Calculated properties

[G0W0 from r2SCAN + r2SCAN relaxation energies] cubic Sc2O3 (Ia-3), B on O's site (remark: an unsure finite-size correction; the host's gap may be too narrow; the carriers probably lie mostly on the host's atoms; not converged with the cell's size; not checked against measurements): (+5/+3) thermodynamic transition level above the valence band edge = 2.99 eV
[scalar-relativistic CCSD(T)] isolated neutral He–O diatomic system, lowest state found, head-on (180° c.m. scattering), c.m. energies (remark: not checked against measurements): turning-point distance for a collision energy of 1000 eV = 0.1226 Å, turning-point distance for a collision energy of 3000 eV = 0.0556 Å
[r²SCAN] Si₄O₅N₂ on (001) silicon, Si dangling bond (backed by three Si, a centre of the Pb family) near the interface, 0.9 Å deep in Si, measured from interface 1 (remark: one site in one model; shallow levels aren't counted): charge state stable for all Fermi levels in the Si band gap = 0.00 e
[PBEsol on rescaled r2SCAN geometries] CuAl2 (I4/mcm), free-standing 1.35 nm diameter [001] nanowire, 48 atoms per repeat, as Al32Cu16 (remark: not checked against measurements; partly reconstructed from the ideal cut): per-atom excess energy E_exc vs. bulk (0 K) = 0.386 eV per atom, energy relative to bulk, normalised to the nominal surface area (T = 0 K) = 1.45 J/m^2
[PBE0-D3(BJ)//ωB97X-D3(BJ)] gaseous CFCl3, name: trichlorofluoromethane: IE_v = 11.33 eV
[r²SCAN] amorphous gallium zinc oxide with an atomic Ga:Zn ratio of 1:5, O vacancy (charge +1; the missing O was bonded to 2 Ga and 1 Zn; nearest metals Ga at 1.4 Å, Ga at 1.7 Å, Zn at 2.6 Å, Zn at 3.1 Å and Zn at 3.2 Å) (remark: not checked against measurements; a learned potential made the glass; the structure isn't a minimum in HSE06; this form is never the stable one in HSE06): standard deviation of the full EPR spectrum due to In, Ga and H hyperfine splittings = 39.4 mT, standard deviation σ of the entire In, Ga and H hyperfine pattern in ESR after removing the nucleus with the largest contribution = 24.9 mT, normalized participation ratio of the spin density (~150-atom cell) = 0.062
[RPBE] cobalt atom replacing rhodium at the Σ3 [11̄0](111) symmetric tilt grain boundary in RhAl of CsCl type, one segregated atom for every 0.61 nm² of boundary (remark: not checked against measurements; the fracture surfaces are metastable): change in Griffith work of interfacial separation per solute atom (Rice-Wang, negative if embrittling), solute at the energetically preferred site on either fracture surface = -0.02 eV
[PBEsol ΔSCF on HSE06 geometries] 4H-SiC(11̄00)/SiO₂ interface structure, Si atom (bonded to 1 O at 1.66 Å and 3 C at 1.78 to 1.94 Å; 1.8 Å from the defect's centre; 0.1 Å into the 4H-SiC from the interface) at a C dangling bond (backed by three Si) (charge -1; 0.2 Å into the 4H-SiC from the interface) in a stack (remark: atoms' shifts narrowly missed their lab check; one small model of the interface; the frozen core made Si's shifts 12% too large in test molecules): Si 2p XPS peak shift toward higher binding energy relative to the mean line inside defect-free 4H-SiC = -0.35 eV, initial-state Si 2p CLS vs. the mean line of the defect-free 4H-SiC interior = -0.66 eV, final-state shift ΔE_final(Si 2p) vs. the mean line inside defect-free 4H-SiC = 0.31 eV
[RPBE//rev-vdW-DF2] tetragonal zinc fluoride (remark: not checked against measurements): formation free energy at 200 °C including harmonic vibrational contributions, with solid Zn and F₂ gas at 1 bar as reference states = -1.913 eV per atom, formation free energy at 300 °C including harmonic vibrational contributions, with solid Zn and F₂ gas at 1 bar as reference states = -1.858 eV per atom, formation free energy at 400 °C including harmonic vibrational contributions, with solid Zn and F₂ gas at 1 bar as reference states = -1.803 eV per atom
[r2SCAN+rVV10] clean cobalt (0001) surface, bis(ethylcyclopentadienyl)ruthenium adsorbed on a full inhibitor layer of bis(dimethylamino)dimethylsilane (bound by SiMe2(NMe2)2 → SiC6H17N2* + ½ H2; 0.7 per nm²), 1.47 nm² periodic slab model (remark: the inhibitors move aside, over an unknown barrier): minimum C(molecule)–Co(surface) distance = 2.05 Å, minimum Ru(molecule)–Co(surface) distance = 2.50 Å, height of the precursor Ru atom above the topmost heavy atom of the undisturbed layer = -2.4 Å, net Bader charge on the adsorbed molecule = -0.50 e
[LDA on r2SCAN+rVV10 geometries] capacitor at V = 0 (film: wurtzite ZnO (0001), both electrodes: RuO₂ (101) with O termination), 8 cation planes thick, rutile RuO2 strained to fit the film, abrupt single-domain model (remark: not checked against measurements; carriers spilled into the film in r2SCAN+rVV10, so barriers and fields reflect a pinned band edge, not the interface): out-of-plane internal field E_int in the film (positive if parallel to the polarization) = -6.0 MV/cm
[ωB97M-V//ωB97X-D3(BJ)] gas-phase dissociative ionization e⁻ + Cu(OtBu) → Cu⁺ + OtBu + 2 e⁻ (remark: not checked against measurements): 0 K thermochemical threshold energy = 10.34 eV
[r²SCAN] interstitial Rh in organosilicate glass (SiCOH) with a methyl-to-Si ratio of 1, q = 0, cell-to-cell mean (remark: the glass is a bond-switching model): Rh Bader charge, transition-state configuration of migration = 0.11 e, total spin moment at the transition state (TS) of the hop = 1 Bohr magnetons, nearest-neighbour distance of Rh at the migration saddle point = 1.83 Å, transition-state strain energy of the glass matrix for migration = 0.39 eV
[ωB97X-D3(BJ)] gaseous Ru(OMe)2⁺, doublet, cation of: dimethoxoruthenium (remark: a ground state's spin is unsure): center-to-ligand Ru-O separation = 1.718 Å, oxygen–ruthenium–oxygen angle = 180 degrees
[r2SCAN + dilute-defect thermodynamics with r2SCAN vibrations] Al₂Ti (Cmmm), Ti antisite on the Al site, site symmetry mmm, multiplicity 2, lowest of the forms found, cell with a < b (remark: not checked against measurements; uses lower magnetic states in which it wasn't relaxed): log10 of the equilibrium defect site fraction (per lattice site) at 400 °C, on-stoichiometry = -8.5, log10 of the equilibrium defect concentration per lattice site at 400 °C with 0.2 at.% excess Al = -14.3, log10 of the equilibrium defect concentration per lattice site at 400 °C with 0.2 at.% excess Ti = -2.7
[rev-vdW-DF2] β-Si₃N₄(0001) with surface densities of 6.0 nm⁻² for NH₂ and 6.0 nm⁻² for NH, band of the rock of CH3 bonded to Si (2 modes per cell) at the reacting site after the step N-H* + SiMe2(NMe2)2 → N-SiMe(NMe2)2* + CH4, slab model with a cell area of 1.5 nm² (remark: not checked against measurements; the product may have lower forms): infrared intensity I_⊥ (per cell, field perpendicular to the surface plane) = 13 km/mol